Task: estimate the r²SCAN (VASP, relaxed, arrangements: 3, test path: True) result for sulfur diffusion via Si³⁺-O-Si⁴⁺ across site 26 (Si-O-Si bond angle of 138°) in model B of the SiO2/Si(110) interface.
Answer: migration barrier height ΔEm 0.21 eV

Task: estimate the r²SCAN (VASP, relaxed, force limit: 0.015) result for C hopping along Si⁰-Si²⁺-O at a Si(001)/SiO2 interface, model A (entry 38: Si-Si 2.34 Å, Si-O-Si 143°).
Answer: migration barrier height ΔEm 3.89 eV

Q: What does HSE06 (VASP, on relaxed structures, arrangements: 3, fock grid: Normal, test path: True) give for O-to-O hopping of germanium across Si⁴⁺ in glassy SiO2 (model A, around site 79, ∠SiOSi = 137° and 138°)?
A: The migration barrier height ΔEm is 1.35 eV.

Q: What does DFT-HSE06 give for O hopping along Si⁴⁺-O-Si⁴⁺ in amorphous SiO2, model C (across 13: Si-O-Si 127°)?
A: The migration barrier height ΔEm is 1.03 eV.

Task: estimate the r²SCAN (CP2K, relaxed, force limit: 0.02) result for the Si jump along O-Si⁴⁺-O around site 8 (Si-O-Si bond angles of 129° and 153°) in Si(110)/SiO2 interface model A strained by +3.2%.
Answer: migration barrier height ΔEm 0.49 eV

Task: estimate the PET-MAD (a learned potential) result for the B hop via Si³⁺-O-Si⁴⁺ at the Si(001)–SiO2 interface (model B, crossing site 17, ∠Si-O-Si = 145°, q = +1).
Answer: migration barrier height ΔEm 0.95 eV

Q: What does r²SCAN (CP2K, on a learned potential's structure, repeats: 2x1x1) give for Li hopping along O-Si⁴⁺-O at a Si(001)/SiO2 interface, model B (around 30: Si-O-Si 153° and 157°) at +1.0% strain with charge +1?
A: The migration barrier height ΔEm is 0.3 eV.

Q: What does DFT-HSE06 give for Na hopping along O-Si⁴⁺-O in amorphous SiO2, model A (around 90: Si-O-Si 141° and 158°)?
A: The migration barrier height ΔEm is 0.92 eV.